Calculated properties

α-gallium(III) nitride, Cr_Ga center, in its lowest form at each charge
functional: hybrid DFT (HSE06)
remark: not checked against measurements
lowest principal elastic dipole moment at charge +1 and EF = Ev (positive sign: defect expands the lattice): -3.0 eV
middle principal elastic dipole moment at charge +1, Fermi level at VBM (sign convention: positive expands the crystal): 0.2 eV
largest elastic dipole eigenvalue at charge +1, Fermi energy at the valence-band maximum (positive if the lattice expands): 0.2 eV

cubic calcium fluoride (CaF2) in Fm-3m, v_Ca center, in its lowest form at each charge
functional: hybrid DFT (HSE06)
remark: the supercell may bias an open shell's anisotropy; not checked against measurements
lowest principal elastic dipole moment at charge -1 and EF = Ev (positive sign: defect expands the lattice): 3.1 eV
middle principal elastic dipole moment at charge -1, Fermi level at VBM (sign convention: positive expands the crystal): 7.3 eV
largest elastic dipole eigenvalue at charge -1, Fermi energy at the valence-band maximum (positive if the lattice expands): 7.7 eV

beta-silicon nitride in P63/m, Si-site vanadium, in its lowest form at each charge
functional: DFT (r2SCAN)
remark: the supercell may bias an open shell's anisotropy; not checked against measurements
minimum principal component of the elastic dipole tensor for q = 0 (positive = expansive): 6.7 eV
intermediate principal elastic dipole component, charge 0 (sign convention: positive = expansive): 9.3 eV
largest eigenvalue of the defect force-dipole tensor at charge 0 (positive when the defect expands the lattice): 12.3 eV

β-Ga2O3 in C2/m, interstitial S, in the lowest form on its migration path
functional: hybrid DFT (HSE06)
remark: a rival form or path lies close; not checked against measurements
lowest principal elastic dipole moment at charge +2 and EF = Ev (positive sign: defect expands the lattice): 19.5 eV
middle principal elastic dipole moment at charge +2, Fermi level at VBM (sign convention: positive expands the crystal): 27.3 eV
largest elastic dipole eigenvalue at charge +2, Fermi energy at the valence-band maximum (positive if the lattice expands): 28.3 eV